First-principles data

| crystal | symmetry | theory | result |
|---|---|---|---|
| orthorhombic Cd₄SeS₃ | Pmn2₁ | r²SCAN+rVV10 | hole effective mass along the a axis 1.0 m_0; hole effective mass along the b axis 1.1 m_0; mh* (∥ c) 1.5 m_0 |
| NaGeO(AsO4) | C2/c | DFT (r2SCAN) | hole effective mass mh* at 10° from the (001) normal 2.3 m_0; hole effective mass mh* at 10° from [100] 4.2 m_0; hole effective mass along the b axis 13 m_0 |